Calculated properties

| compound | space group | system | method | remark | result |
|---|---|---|---|---|---|
| Y3NiAl3Ge2 | #189 | r²SCAN geometry | PBEsol + Boltzmann transport with a constant relaxation time | the same calculation in r2SCAN missed its lab check on Hall coefficients for a constant mean free path; a component's sign depends on the scattering that is assumed | normal Hall coefficient at 295 K (low field along a, negative for n-type conduction) 0.350 ×10⁻¹⁰ m³/C; 295 K low-field ordinary Hall coefficient (B along c, electrons negative, holes positive) -2.27 ×10⁻¹⁰ m³/C; direction-averaged initial slope dρ_H/dB of the ordinary Hall resistivity at 295 K (negative if electron-like) -0.522 ×10⁻¹⁰ m³/C |
| HZO | #7 | copper substituting for hafnium (CuHf), chemically ordered alloy, most stable configuration at every charge state | DFT-r2SCAN | not checked against measurements | trace of the relaxation volume tensor for q = -2, EF at the VBM 1.1 Å³; relaxation volume at charge -2, Fermi level at the bottom of the conduction band -3.0 Å³ |
| a-Si:H supercell of composition H12Si108 (hydrogen atomic fraction 10%) | - | reaction Si-H + HF → Si-F + H2 of one molecule with one Si-H bond, at one 1.49 Å bond picked for a low transition state, with the attacked Si bonded to H at 1.49, H at 1.49, Si at 2.30 and Si at 2.30 Å, and the leaving H to Si at 1.49 Å, the 1st of 2 such | r²SCAN+rVV10 | not checked against measurements; a learned potential made the glass; some cells of the glass have a lower form | encounter complex energy relative to the infinitely separated molecule and glass -0.42 eV |
| tetragonal (P42/nmc) Hf0.5Zr0.5O2 with Be on 3.12% of the cation sites and compensating vacancies on 1.56% of the O sites | - | stress-free, one quasi-random Zr16Hf15BeO63 cell | r²SCAN+rVV10 | not checked against measurements | theoretical bandgap (counting any defect levels) 4.55 eV |
| gas-phase dissociation Al(NEtMe2)⁺ → Al⁺ + NEtMe2 | - | - | ωB97M-V//ωB97X-D3(BJ) | not checked against measurements; unsure, as CCSD(T) disagrees | ΔE of dissociation at 0 K 1.89 eV |
| T-phase (P42/nmc) HfO2 (100) film with 8 layers of metal ions and vacuum on both sides | - | indexing cell 3.6 Å × 3.6 Å × 5.2 Å, HCl uptake of 1 per 37 Å² per side | one-shot HSE06 on r²SCAN+rVV10 orbitals and geometries | this method missed its lab check; sensitive to the arrangement of H; the k-mesh can miss a band edge | IE from the bulk valence band edge (two-face mean) 8.86 eV |
| the gas-phase ion-pair formation e⁻ + AlCl3(CO) → AlCl3⁻ + CO⁺ + e⁻ | - | - | PBE0-D3(BJ)//ωB97X-D3(BJ) | not checked against measurements | thermochemical threshold Eth(0 K) 13.09 eV |
| amorphous InGaZnO4 of low density (5.53 g/cm³) | - | Ga atom (bonded to 4 O at 1.80 to 1.93 Å), defect-free, quenched sample 7 | DFT-r2SCAN | such values missed their lab check; a learned potential made the glass | ⁷¹Ga quadrupole coupling C_Q (eQV_zz/h) 16.9 MHz; η (EFG) 0.66 |
| OH-terminated amorphous SiO2 (4.1 OH nm⁻²) | - | C atom (in C6H16HfN2; bonded to 3 H and C; one of 2 alike) of the adsorbed product of the step O-H* + O-Hf(NEtMe)3* → (O)2Hf(NEtMe)2* + HNEtMe (earlier: Hf(NEtMe)4 binds at O-H and loses NEtMe as HNEtMe), adsorbed at a surface density of 0.69 × 10¹⁴ per cm² | PBEsol ΔSCF on r²SCAN+rVV10 geometries | its lab check passed, but had no case like this; one small patch, and a learned potential made the glass; the surface is metastable, as it has a lower form; the product may have lower forms | C 1s BE (vs. E_vac of the adsorbate-free surface, one-point calibration to experiment) 289.81 eV |
| antipolar orthorhombic (Pbca) Hf0.5Zr0.5O2 with Gd on 6.25% of the cation sites, Ga on 6.25% of the cation sites and compensating vacancies on 3.12% of the O sites | - | stress-free, one quasi-random Hf14Zr14Gd2Ga2O62 cell | DFT (LDA) | not checked against measurements | total energy relative to the ferroelectric orthorhombic phase (Pca21) 2.3 meV per formula unit |
| Si(100)-(2×1), with one H on each dimer atom | - | reaction Si-H* + MoO2Cl2 → Si-MoO2Cl* + HCl (with one of its O inserted into a bond of the surface), 1.18 nm² cell | rev-vdW-DF2//r²SCAN+rVV10 | r2SCAN+rVV10 missed its lab check on barriers; a lower, reacted state exists; a spin crossing wasn't calculated; a structure isn't fully relaxed; other bonds change too; the saddle may be that of another motion | activation barrier from the adsorbed state 1.10 eV |
| amorphous In-Ga-Zn oxide (In:Ga:Zn = 1:1:2) | - | O atom (neighbours Ga at 1.81 Å (which has 4 O), Zn at 1.93 Å (5 O), Zn at 2.00 Å (4 O)), defect-free, quenched sample 3, 1 eV broadening, energy scale calibrated to ZnO's measured peak | LAK with a full core hole on r²SCAN geometries | such values missed their lab check; a learned potential made the glass | onset energy of the oxygen K-edge NEXAFS spectrum at the 0.25 Mb level 532.09 eV; O K-edge XAS intensity-weighted average energy (IWAE, 528–548 eV) 538.31 eV; E_peak (O K-edge XAS, peak 1 of 2) 535.5 eV; hν at the 2nd of 2 O K-edge absorption maxima 541.2 eV |
| CH3NHCH adsorbed on the Co (0001) facet | - | - | rev-vdW-DF2 | - | sum of net atomic Bader charges over the adsorbate -0.30 e; work-function difference between the surface with and without the adsorbate, one adsorbate per 0.85 nm² -1.16 eV; highest harmonic vibrational frequency of the adsorbate 3380 cm-1 |
| Ti-doped m-ZrO2 (P21/c), 3.12 cat% Ti | - | zero pressure, one Zr31TiO64 SQS | HSE06 on r²SCAN+rVV10 geometries | not checked against measurements | theoretical bandgap (counting any defect levels) 4.68 eV |
| wurtzite Al0.67Sc0.33N with Be on 4.17% of the cation sites and O on 4.17% of the anion sites | - | zero external stress, single Al30Sc16Be2N46O2 SQS cell, lowest-lying free (unconstrained) switching path found, 48-f.u. cell | r²SCAN+rVV10 | not checked against measurements | ferroelectric switching energy barrier 57.5 meV per formula unit |
| manganese-doped Hf0.5Zr0.5O2 in the polar Pca2_1 phase, Mn on 3.12% of cation sites with compensating V_O on 1.56% of O sites | - | zero pressure, one Zr16Hf15MnO63 SQS | DFT-HSE06 | not checked against measurements | isotropic aggregate bulk modulus, (KV + KR)/2 209 GPa; arithmetic mean of the Voigt and Reuss shear moduli 106 GPa |